First-principles data

1. Nb2MoCrN4 [Pm], neutral N vacancy (next to 3 Mo and 3 Nb), 32-atom cell: BEEF-vdW N(E) within ~0.4 eV of EF 0.403 states/eV per atom, net spin magnetic moment per cell 0.068 Bohr magnetons, maximum local spin moment 2.250 Bohr magnetons
2. Cs2RuCl6 [Fm-3m], (110) surface, 7.2 Å film: HSE06 maximum local spin moment 1.537 Bohr magnetons
3. tetragonal potassium niobium oxide, Se(O) defect (next to 2 Nb), 1 in 24: HSE06 (remark: doubtful: it includes the strain energy of another functional's geometry) substitutional energy 5.42 eV
4. YPdAs2 [P4/nmm], (100) surface, 12.0 Å film: HSE06 work function φ 4.09 eV
5. Ti4CuGaN2 [P-6m2], Mn substituting for Cu, 1 in 4: optB86b-vdW (remark: doubtful: it includes the strain energy of another functional's geometry) substitutional energy 0.46 eV
6. Hf₃O₂Zr [C2/m]: MACE-MPA-0 (machine-learned potential) E_f -1.85 eV per atom
7. BaAg2Sn2 [I4/mmm], Ca substituting for Ba, 1 in 5: r²SCAN+SOC (remark: doubtful: it includes the strain energy of another functional's geometry) substitutional energy 0.79 eV
8. Ga₃NP₂ [R3], As(P) defect (site 2 of 2), 1 in 8: HSE06 theoretical largest spacing between adjacent energy levels near the Fermi level 0.330 eV, theoretical energy separation between the highest filled and lowest empty states 0.330 eV
9. Cd₂SeTe₃Zn₂ [P3m1], Bi(Te) defect (site 2 of 3), 1 in 12: HSE06 (remark: doubtful) net spin magnetic moment per cell 0.000 Bohr magnetons, maximum local spin moment 0.000 Bohr magnetons
10. Sr3PdSn3Bi2 [P31m], neutral Sr vacancy, 27-atom cell, from the pure elements: r²SCAN (remark: doubtful) defect formation energy 2.57 eV
11. Ca₉In₄ [I4/m]: HSE06 N(E) within ~0.4 eV of EF 0.633 states/eV per atom
12. GaO₃V [Cmcm], (010) face, 12.1 Å film: BEEF-vdW (remark: not the ground state; doubtful: it includes the strain energy of another functional's geometry) surface energy per unit area 0.86 J m-2
13. 1T-TiS2 [P-3m1], V substituting for Ti, 1 in 9: HSE06+D3(BJ) theoretical largest spacing between adjacent energy levels near the Fermi level 0.454 eV, theoretical energy separation between the highest filled and lowest empty states 0.000 eV, net spin magnetic moment per cell 1.008 Bohr magnetons, maximum local spin moment 1.428 Bohr magnetons [lab value: undoped TiS2 (1T, P-3m1): band gap 0.17 eV]
14. CCr₂La₂Si₂ [I4/mmm], (100) face, 6.0 Å film: HSE06 (remark: doubtful: it includes the strain energy of another functional's geometry) surface energy per unit area 0.83 J m-2
15. InSSb [C2/m], sheet, 4 layers: rVV10 hole eff. mass (directional harmonic avg.) 3.513 m_e
16. Ba2Pt3Ga [Pmm2], neutral Ba interstitial, 24-atom cell: LDA N(E) within ~0.4 eV of EF 0.460 states/eV per atom
17. BaBi₂Pd₄ [P4₂/mnm], Cd(Bi) defect, 1 in 8: r²SCAN substitutional energy 0.23 eV
18. In₄MgMnSSe₇ [Cm]: PET-OMat-S (machine-learned potential) VRH shear modulus G 17.40 GPa, E_Hill 46.87 GPa, maximum zone-centre vibrational frequency of the computational cell 264.9 cm^-1, MgMnIn₄S₈–MgMnIn₄Se₈ mixing energy (R3m endmembers as reference) 8.217 meV per atom, isotropic Poisson ratio (VRH) 0.347, longitudinal sound speed in the polycrystalline material 3.815 km/s
19. MoTa₂ [P3̄m1], (112̄0) face, 9.1 Å film: r²SCAN+SOC N(E) within ~0.2 eV of EF 0.935 states/eV per atom
20. AsHgSbSn₃ [P2₁/m], (010) face, 6.1 Å film: r²SCAN N(E) within ~0.2 eV of EF 0.391 states/eV per atom
21. K2SiAs2 [Ibam], Sn substituting for Si, 1 in 10: LDA substitutional energy 0.42 eV
22. AgAlZr [P6̄2m], (101̄0) face, 17.6 Å film: HSE06 N(E) within ~0.2 eV of EF 0.530 states/eV per atom
23. Hf2InB2 [Cmmm], (110) surface, 6.1 Å film: r²SCAN+SOC work function φ 3.66 eV
24. AuGa₂SrZn [I4̄m2], V(Ga)⁰ defect, 25-atom cell, from the pure elements: HSE06 (remark: doubtful: it includes the strain energy of another functional's geometry) defect formation energy 1.06 eV
25. Co₂Y₆Zn [Immm], Hf(Y) defect (13-fold site), 1 in 24: optB88-vdW N(E) within ~0.4 eV of EF 1.011 states/eV per atom
26. Au₄In₃Sb [Pmm2]: r²SCAN E_f -0.19 eV per atom
27. K2PdO2 [Cmc21], Ba substituting for K (18-fold site), 1 in 12: HSE06 theoretical largest spacing between adjacent energy levels near the Fermi level 1.653 eV, theoretical energy separation between the highest filled and lowest empty states 0.946 eV, net spin magnetic moment per cell 1 Bohr magnetons, maximum local spin moment 0.388 Bohr magnetons
28. Zr4Bi3 [I-43d], neutral Bi vacancy, 28-atom cell, Zr-rich: r²SCAN defect formation energy 0.91 eV
29. Na2CdSiSe4 [I-4]: r²SCAN hole eff. mass (directional harmonic avg.) 1.069 m_e
30. InAlS2 [Ima2], Ge substituting for Al, 1 in 8: r²SCAN net spin magnetic moment per cell 1 Bohr magnetons, maximum local spin moment 0.173 Bohr magnetons
31. Na6CoSe4 [P63mc]: HSE06 theoretical largest spacing between adjacent energy levels near the Fermi level 2.593 eV, theoretical energy separation between the highest filled and lowest empty states 2.593 eV, maximum local spin moment 2.532 Bohr magnetons
32. HgS₄Zn₃ [P3m1]: Stillinger-Weber (force field) mean atomic volume 21.1 Å3/atom